Calculations on a W-for-Ti substitution in Ti6Al2O (space group Fm-3m, No. 225) (1 out of 24) with HSE yield a theoretical ε(lowest unoccupied) − ε(highest occupied) of 0.000 eV.
Calculations on the (10-10) facet of Ti3MoRh2 (space group P-3m1, No. 164) (3.8-Å-thick slab) with GGA-PBEsol yield a surface energy γ of 2.70 J m⁻².
Calculations on a Zn-for-Pd substitution (next to 11 Ag and 1 Pd) in Pd3Ag13 (space group Amm2, No. 38) (1 out of 6) with DFT-LDA yield an average DOS within approximately ±0.4 eV of the Fermi level of 0.281 states/eV per atom.
With GGA-PBEsol, we obtain for the (11-20) facet of Ru2Ir2Co (space group R3m, No. 160) (8.0-Å-thick slab) a surface energy γ of 3.22 J m⁻².
Calculations on a C-for-N substitution in H6AsNO4 (space group I-42d, No. 122) (1 out of 4) with r²SCAN (remark: doubtful: the cell's symmetry or starting geometry may have kept it from a lower structure) yield a mean distance between the dopant and its 4 nearest neighbours of 1.085 Å and a per-atom volume change ΔV/V0 of 8.541 %.
With PET-MAD-S 1.6 (machine-learned potential), we obtain for a Re-for-Mo substitution in MoPt2Cu (space group P4/mmm, No. 123) (1 out of 8) a substitution energy E_sub of 0.60 eV.
With PET-MAD-S 1.6 (machine-learned potential), we obtain for a neutral Ga vacancy (site 7 of 7) in Ga7P3Sb4 (space group Cm) (42-atom cell, from the pure elements) a defect formation energy of 1.72 eV.
Calculations on the (100) facet of ordered Mg0.2Cd0.8Se (space group I-4, No. 82) (9.6-Å-thick slab) with HSE yield an E_vac − E_VBM of 6.10 eV.
With MS1, we obtain for the (100) facet of HfO2 (space group Pmn2_1, No. 31) (5.1-Å-thick slab) an E_vac − E_VBM of 5.22 eV.
With HSE, we obtain for a neutral Y vacancy (site 1 of 5) in La3Y12Sc (space group P4/mmm, No. 123) (32-atom supercell) an average DOS within approximately ±0.4 eV of the Fermi level of 1.364 states/eV per atom.
With GGA-PBEsol, we obtain for a neutral As vacancy (site 1 of 3) in Ga7As5Sb2 (space group Imm2, No. 44) (28-atom supercell) (remark: doubtful) a total magnetic moment per cell of 0.198 μ_B and a highest spin moment of any atom of 0.022 μ_B.
With HSE06+D3(BJ), we obtain for a Cl-for-S substitution (site 5 of 8) in TaNb2WS8 (space group R3m, No. 160) (1 out of 24) an average DOS within approximately ±0.4 eV of the Fermi level of 0.408 states/eV per atom.
Calculations on Ti3Ru (space group P4/mmm) with HSE yield an average DOS within approximately ±0.4 eV of the Fermi level of 0.809 states/eV per atom.
Calculations on a neutral Pd vacancy (site 2 of 2) in CaYPd6 (space group P-6m2) (24-atom cell, from the pure elements) with GGA-PBEsol yield a defect formation energy of 1.14 eV.
With r²SCAN, we obtain for the (110) facet of La2PdGa (space group P4/mmm, No. 123) (10.3-Å-thick slab) a mean nearest-neighbour (NN) spacing of 2.984 Å, a height difference between the highest and lowest nuclei in the film of 7.916 Å and a shortest nearest-neighbor distance of 2.913 Å.
With GGA-PBEsol, we obtain for Y2RuNi (space group P4/mmm, No. 123) (remark: without LO-TO splitting) a top zone-centre optical mode of 223 cm⁻¹.
With GGA-PBEsol, we obtain for Ti6Sn2O (space group Fm-3m, No. 225) (remark: doubtful: the cell is unstable against strain in DFT) a C11 of 111.3 GPa, a C12 of 158.1 GPa and a C44 of 65.75 GPa.
With HISS, we obtain for cubic CaGeO3 perovskite a polycrystalline longitudinal sound velocity of 8.924 km s⁻¹, a transverse wave speed cT in a polycrystalline solid of 5.247 km s⁻¹ and a Debye temperature from elastic constants of 798.0 K. In the lab, CaGeO3 (cubic) shows a transverse speed of sound of 4.59 km/s (polycrystal, sample density 4.87 g/cm3). In the lab, CaGeO3 (perovskite, Pnma) shows a longitudinal speed of sound of 8.15 km/s.
Calculations on the (100) facet of Mg2LaZn4 (space group I4/mmm, No. 139) (3.5-Å-thick slab) with r²SCAN yield a mean nearest-neighbour (NN) spacing of 2.678 Å, a height difference between the highest and lowest nuclei in the film of 2.458 Å and a shortest nearest-neighbor distance of 2.458 Å.
With GGA-PBEsol, we obtain for CuAgB2S4 (space group I-4, No. 82) an average high-frequency dielectric constant of 8.368 and a directionally averaged long-wavelength refractive index of 2.893.
With r²SCAN, we obtain for neutral H at an interstitial site in RbKAuSb (space group Ama2, No. 40) (32-atom supercell, referenced to the pure elements) a defect formation energy of 1.22 eV.
With HSE, we obtain for the (010) facet of Ni3Te2Se4 (space group C2/m, No. 12) (3.7-Å-thick slab) an electron work function of 5.02 eV.
Calculations on a Cl-for-I substitution (3-fold site) in CsTlI4 (space group P2_1/c, No. 14) (1 out of 16) with r²SCAN yield a unit cell dimension a of 7.542 Å, a cell length b of 18.95 Å, a cell length c of 8.618 Å, an average nearest-neighbor distance at the doped site of 2.499 Å and a per-atom volume change ΔV/V0 of -0.411 %.
Calculations on the (11-20) facet of Y5N (space group R-3m, No. 166) (6.9-Å-thick slab) with HSEsol yield a theoretical band-gap energy of 0.00 eV.